First-principles data

HfTaCo [P4/mbm], (211) slab, treated as non-magnetic by DFT-r2SCAN -> E_surf 2.31 J m-2
NaZn9Ga2 [I4_1/amd], (301) slab by DFT-r2SCAN -> E_surf 0.81 J m-2
Sr3La2O6 [C2/m], (11-1) slab by DFT-r2SCAN -> E_surf 0.72 J m-2
HfMo2 [Fd-3m], (110) surface by DFT-r2SCAN -> E_surf 2.94 J m-2
HgZnBe2Te4 [I-4], (110) slab by r2SCAN+rVV10 -> E_surf 0.44 J m-2
Rh2Si [Fm-3m], (110) surface by DFT-r2SCAN -> E_surf 1.98 J m-2
CsBaBi [Pnma], (100) surface by DFT-r2SCAN -> E_surf 0.29 J m-2
Li6BP(PO4)2 [Imm2], (010) slab by r2SCAN+rVV10 -> E_surf 0.15 J m-2